Simulation summary

Ga8AlInAs10 (P-4) | GFN1-xTB (tight binding) | incompressibility 58 GPa
CoNi3Ag4Cu8 (P3m1) | PET-OMat-S (machine-learned potential) | incompressibility 134 GPa
Na3SbSe3S (R3m) | DFT (PBE) | incompressibility 18 GPa
MgSc3Ag4 (Im-3m) | DFT (PBE) | incompressibility 75 GPa
Cd2AsCl (P3m1) | PET-MAD-S 1.6 (machine-learned potential) | incompressibility 32 GPa
In3Ga2As3Sb2 (R3m) | DFT (PBE) | incompressibility 46 GPa
CdMg3O4 (Amm2) | DFT (PBEsol) | incompressibility 107 GPa
Ta2VNb3C6 (C2/m) | PET-OMAD-S (machine-learned potential) | incompressibility 286 GPa